With HSE06 ΔSCF on r2SCAN+rVV10 geometries, we obtain for a C atom (in C4H12NSi; bonded to 3 H and N; one of 2 alike) of the adsorbed product of the step O-H* + SiMe2(NMe2)2 → O-SiMe2(NMe2)* + HNMe2 on α-cristobalite SiO2(101) with 4.9 single silanols per nm² (coverage 0.61 per nm²) (remark: not checked against measurements; the product may have lower forms) a core-level C 1s binding-energy shift (relative to C bonded to 3 H and N in gaseous SiMe2(NMe2)2) of 0.23 eV.
With HISS, we obtain for interstitial Ni in monoclinic HfO2 in P21/c (net spin 0 μB at charge 0 and 1 μB at charge -1) (remark: a lower electronic state was found; one charge is never the lowest (negative U); the host also self-traps holes; such values missed their lab check) a vertical emission energy if radiative (hole capture at charge -1) of 4.83 eV.
With r2SCAN, we obtain for a near-interface Si dangling bond with two O and one Si back-bonds at SiO₂ on Si(001) (model 2) (0.9 Å into the amorphous SiO2 from interface 1, total charge +1, reaction: Si-H → H in one of that atom's back bonds) (remark: one path at one site in one model; the bonds that change differ from those named; the same calculation in HSE06 missed its lab check) an energy of the transition state relative to the neutral passivated site alone and a hole at the valence edge of Si of 2.63 eV.
Calculations on an MFM capacitor at V = 0 (film: Pca21 HfO₂ (001), both electrodes: W (110)) (8 cation planes thick, bcc W strained to fit the film, abrupt single-domain model, polarization counted from cubic fluorite, with 1/2 O removed for each outermost cation at its top interface) with RPBE on r2SCAN+rVV10 geometries (remark: not checked against measurements; such voltages were far off in lab checks, mostly with the wrong sign) yield a built-in voltage (top electron barrier minus bottom, at zero displacement field) of -0.36 V.